Computed values

* S1 Zn1 (P6_3mc), under 10 GPa pressure: r²SCAN relative volume change -9.692 %
* Al1 Ni2 Pd1 (P4/mmm), under 7.5 GPa pressure: r²SCAN relative volume change -3.515 %